Simulation summary

triclinic Zn2Nb2Se5 (zinc niobium selenide) (P1, No. 1) was studied in r2SCAN+rVV10, where its heat of formation equals -0.89 eV atom⁻¹. orthorhombic Ba6AuScHf2Ti2O18 (Immm, No. 71) was studied in r2SCAN meta-GGA, where its heat of formation equals -3.12 eV atom⁻¹. Y6Fe3Ni (P-6m2) was studied in r2SCAN meta-GGA, where its heat of formation equals 0.04 eV atom⁻¹. Within r2SCAN+U, Fe2MoO6 (Cc) is found to have a heat of formation of -1.71 eV atom⁻¹. Within HSE06+D3, orthorhombic ScSbS3 (Pnma, No. 62) is found to have a heat of formation of -1.23 eV atom⁻¹. Within r2SCANh, tetragonal LaMg2H7 (lanthanum magnesium hydride) (P4_12_12, No. 92) is found to have a heat of formation of -0.45 eV atom⁻¹. trigonal TiTa2Co9 intermetallic (P-3m1, No. 164) was studied in r2SCAN meta-GGA, where its heat of formation equals -0.10 eV atom⁻¹. monoclinic Fe7O7(OH)5 (Cm, No. 8) was studied in r2SCAN+U+rVV10, where its heat of formation equals -1.42 eV atom⁻¹.